Computed values

Compound	Symmetry	System	Theory	Remark	Result
adlayer of CoCp on Co/Si-terminated CoSi2(110)	-	slab area 1.62 × 10⁻¹⁴ cm² per cell	r2SCAN+rVV10//rev-vdW-DF2	not checked against measurements; a forced packing, past saturation	mean reaction energy per adsorbate for forming the adlayer from Co(s), CH₄(g) and H₂(g), at 4.9 nm⁻² 6.39 eV
adsorbed Mn monomer on compressively strained Cu(110) (3%, biaxial)	-	-	r2SCAN+rVV10	-	nearest-neighbor Cu distance at the lowest-energy site 2.54 Å; elevation above the unadsorbed surface's outermost atom at the energetically lowest site 1.36 Å; Bader charge at the most stable site 0.57 e; adatom local spin magnetic moment, magnitude, by Hirshfeld analysis at the energetically most favorable site 4.69 Bohr magnetons
B1 MgO	-	platinum-for-magnesium substitution (Pt_Mg), charge +1, spin 1/2, about D4h symmetry	PBEsol on HSE06 geometries	-	total spin-up minus spin-down population of the Mg atoms 0.02 electrons; total spin-up minus spin-down population of the O atoms 0.42 electrons; total spin-up minus spin-down population of the Pt atoms 0.56 electrons
TiSi	Pnma	helium in an interstitial position (Heᵢ), lowest-energy site, He coordinated by 4 Ti and 2 Si, relative to He gas	PBEsol on rescaled r2SCAN geometries	not checked against measurements	heat of solution without zero-point correction 3.67 eV; impurity solution energy after r2SCAN zero-point correction 3.75 eV
reaction N₂* → 2 N* on Al-terminated Ni₂Al₃(10-11)	-	-	optB88-vdW//rev-vdW-DF2	not checked against measurements	reaction energy with each species adsorbed separately -3.03 eV
reaction Si2Cl6* → 2 SiCl3* on Ni/Si-terminated NiSi(111) precovered with 0.6 iPr-dad per nm²	-	1.54 nm² cell, iPr-dad: 1,4-diisopropyl-1,4-diazabutadiene	harmonic transition-state theory on r2SCAN+rVV10//rev-vdW-DF2	the same calculation in rev-vdW-DF2 missed its lab check on clean surfaces' barriers; only an estimate, as no saddle converged; may be too fast, as any rise to the separated fragments isn't counted	log₁₀ of the forward rate constant kf (s⁻¹) at 200 °C 7.2; log₁₀ of the forward rate constant kf (s⁻¹) at 300 °C 8.1; log₁₀ of the forward rate constant kf (s⁻¹) at 400 °C 8.7; decadic logarithm of the reactive sticking coefficient at 300 °C in the absence of blocking by the layer -3.4
elementary step HCOOH* → HCO* + OH* over Rh(211) at an (EtCp) precoverage of 1.7 per nm²	-	slab area 1.78 × 10⁻¹⁴ cm² per cell	rev-vdW-DF2	this method missed its lab check on clean surfaces' barriers	activation energy from the adsorbed reactant 0.58 eV; ETS − E(separately adsorbed products) 1.14 eV
wurtzite AlN alloyed with Be and Ti at 8.33% and 8.33% of the cation sites, respectively	-	cell relaxed to zero stress, single Al₄₀Be₄Ti₄N₄₈ SQS, lowest-energy polarization inversion path found with no imposed uniformity, 48 f.u.	r2SCAN+rVV10	not checked against measurements	polarisation switching barrier 75.2 meV per formula unit
monoclinic ZrO₂	P2₁/c	nitrogen–hafnium defect pair (N_O–Hf_Zr), charge -1, on the O site with 4 Zr at 2.15 to 2.27 Å, atom: Hf with 6 O at 2.07 to 2.27 Å and 1 N at 2.18 Å, part of the defect	r2SCAN meta-GGA	-	net Bader charge on Hf in the ground state 2.62 e
monoclinic HfO₂	-	tungsten–lutetium defect pair (W_Hf–Lu_Hf), charge 0, spin 1/2, about C1 symmetry, nucleus: Hf with 7 O at 2.04 to 2.32 Å, 3.41 Å from the atom with the most spin	PBEsol on HSE06 geometries	hardly checked against measurements for such a metal; the isotropic part lacks core polarization	¹⁷⁷Hf Fermi contact hyperfine interaction 6.67 MHz; axial part (A∥ − A_iso)/2 of the ¹⁷⁷Hf hyperfine tensor 0.93 MHz
wurtzite AlN	P6₃mc	palladium-for-aluminum substitution (Pd_Al), 1E20 defects/cc, defect charge -3, free-carrier scattering off	PBEsol (partly with r2SCAN force constants) + T-matrix and Boltzmann transport	the same calculation in r2SCAN missed its lab check on dopants that give free carriers; from a small supercell, whose images affect the defect strongly; rough, as an atom is too loosely held to be harmonic	average phonon-defect scattering rate at 2 THz due to the mass difference only 1.6 ns⁻¹; average phonon-defect scattering rate at 3 THz due to the mass difference only 14 ns⁻¹; average phonon-defect scattering rate at 4 THz due to the mass difference only 120 ns⁻¹; average phonon-defect scattering rate at 6 THz due to the mass difference only 120 ns⁻¹; average phonon-defect scattering rate at 8 THz due to the mass difference only 65 ns⁻¹; average phonon-defect scattering rate at 12 THz due to the mass difference only 62 ns⁻¹
Ru(Me-amd)2(CO)2 adsorbed on Al/Ru-terminated RuAl(110)	-	Me-amd: N,N'-dimethylacetamidinate	rev-vdW-DF2	this method missed its lab check on binding energies; some starts fell apart, so it may be short-lived	harmonic free energy of adsorption at 10 Pa and 200 °C -2.22 eV; harmonic free energy of adsorption at 10 Pa and 300 °C -1.78 eV; harmonic free energy of adsorption at 10 Pa and 400 °C -1.34 eV
Pca2₁ Hf₀.₅Zr₀.₅O₂ with 6.25% Gd on cation sites, compensated by vacancies on 1.56% of O sites	-	epitaxial constraint: polar phase (001), biaxial strain +2%, orientation of lowest energy for this phase, 1 SQS, Hf₁₅Zr₁₅Gd₂O₆₃	r2SCAN+rVV10	not checked against measurements	film energy relative to the polar orthorhombic phase (Pca2_1) film -14.4 meV per formula unit
a-InGaZnO₄ cooled at a rate of 3 × 10¹² K/s	-	O atom (bonded to 1 Ga and 3 Zn; 3.00 Å from the defect) at an O vacancy holding one H (charge -1; as H on metal; the missing O was bonded to 2 In and 1 Zn; nearest metals In at 1.8 Å, In at 1.9 Å, Zn at 2.2 Å, Ga at 3.3 Å and Zn at 3.5 Å)	LAK on r2SCAN geometries	such values missed their lab check; a learned potential made the glass; it may ionize in a larger cell; metals trap two of the electrons, and in HSE06 such forms are almost never as stable as charge +1	C_Q(¹⁷O) -2.77 MHz
CaF₂ (111)	-	reaction Ca* + 2 F* + Si(CH3)3(OCH3)(g) → Ca vacancy + CaF(OCH3)(g) + SiF(CH3)3(g) at a top Ca atom (originally bonded to 7 F), periodic surface cell, 1.52 nm² in area	r2SCAN+rVV10	this method missed its lab check on which materials etch	net reaction energy per atom removed 6.67 eV
bond scission of adsorbed PtF₃ that gives PtF₂* and F* on platinum (111)	-	-	rev-vdW-DF2	this method puts whole depositions too far uphill	reaction energy with each species adsorbed separately 0.32 eV
acetic acid on the clean GaSb(110) surface	-	molecularly adsorbed at 0.63 per nm²	ωB97M-V//r2SCAN+rVV10	the same calculation in r2SCAN+rVV10 missed its lab check	energy of adsorption, negative when adsorption is favorable -1.01 eV
α-cristobalite SiO₂(101) slab bearing 4.9 single silanols (≡Si-OH) per square nanometer of surface	-	band of the bend of OH bonded to Si and Y (one mode per cell) at the reacting site after the step Y-O-H* + HfCl4 → Y-O-HfCl3* + HCl (earlier: YCp3 binds at O-H and loses Cp as CpH, then H2O replaces the grafted group's Cp with OH, releasing CpH (twice)), computational cell 1.6 nm² in area	r2SCAN+rVV10	such values missed their lab check in r2SCAN+rVV10; one OH had gained or lost an atom beforehand, which the equation doesn't show; the product may have lower forms	harmonic wavenumber 976 cm^-1
diamond cubic Si	Fd-3m	gallium–gold defect pair (Ga_Si–Au_Si), charge -1, spin 1/2, about Cs symmetry, nucleus: Si with 3 Si at 2.32 to 2.36 Å and 1 Au at 2.36 Å, 4.1 Å from the atom with the most spin	HSE06 hybrid DFT	-	spin density integrated over the atom's Voronoi cell 0.003 electrons; s-projected spin magnetization within the atom's PAW sphere -0.003 electrons; l = 1 component of the spin population in the atom's PAW sphere -0.006 electrons; d contribution to the site's PAW-sphere spin magnetisation 0.005 electrons
polar orthorhombic (Pca21) ZrO₂ with Ca on 6.25% of the cation sites and Nb on 12.5% of the cation sites	-	no applied stress, random alloy modelled by one Zr₂₆Nb₄Ca₂O₆₄ SQS, single-domain, axis convention: 1 the longest axis, 3 parallel to P on the fluorite-referenced branch	DFT-LDA	not checked against measurements	C11 368 GPa; C22 378 GPa; C33 374 GPa; C23 134 GPa; C13 126 GPa; C12 152 GPa
diffusion of the interstitial H along the coincidence interface of Pnma NiSi(010) with two sheets of graphene	-	supercell with 4:21 surface unit cells, rotation angle 12.6°, in-plane strains in graphene of 2.4% and 1%	RPBE+D4	the same calculation in r2SCAN missed its lab check; an idealized interface	segregation energy referenced to the identical defect in bulk NiSi (negative values favor segregation) -1.37 eV
the gas-phase protolysis Mo((CH3)3CN)2Cl2 + CH3OH → Mo((CH3)3CN)2(CH3O)Cl + HCl	-	-	ωB97M-V//ωB97X-D3(BJ)	-	transmission coefficient κ (Eckart tunneling, highest TS, 100 °C) 1.1; transmission coefficient κ (Eckart tunneling, highest TS, 200 °C) 1.1; transmission coefficient κ (Eckart tunneling, highest TS, 300 °C) 1; transmission coefficient κ (Eckart tunneling, highest TS, 400 °C) 1
Ta₂N	P-31m	rhodium in an interstitial position (Rhᵢ)	PBEsol on r2SCAN geometries	not checked against measurements; a lower, disordered structure isn't counted	heat of solution of Rh from bulk rhodium 5.67 eV
α-Al₂O₃	R-3c	magnesium–lanthanum defect pair (Mg_Al–La_Al), charge 0, spin 1/2, about C1 symmetry, nucleus: O with 3 Al at 1.86 to 1.97 Å, 1 O at 2.12 Å and 1 Mg at 2.27 Å, with the most spin	PBEsol on HSE06 geometries	-	¹⁷O hyperfine coupling (Axx + Ayy + Azz)/3 -37.9 MHz; uniaxial hyperfine constant b of the oxygen-17 nucleus (A∥ = a + 2b) -62.3 MHz; ¹⁷O quadrupole coupling constant -5.05 MHz; spin density integrated over the atom's Voronoi cell 0.388 electrons